First-principles data

Task: estimate the r2SCAN with spin–orbit coupling result for electrons in Ca2RhTaO6 [P21/c].
Answer: Seebeck coefficient at 600 K (doping 1e+18 per cm³) -707 μV/K, Seebeck coefficient at 600 K (doping 1e+19 per cm³) -509 μV/K, Seebeck coefficient at 600 K (doping 1e+20 per cm³) -313 μV/K and Seebeck coefficient at 600 K (doping 1e+21 per cm³) -127 μV/K